Calculated properties

* As2BGa (P-4m2), -1.2% strain applied along the [110] axis: DFT (PBE) strain energy 0.974 meV/atom, σ (uniaxial, tension positive) -1.387 GPa
* tr3-calcium disilicide, -2.4% strain applied along the [1-100] axis: PET-OMat-S (machine-learned potential) strain energy 4.410 meV/atom, σ (uniaxial, tension positive) -2.604 GPa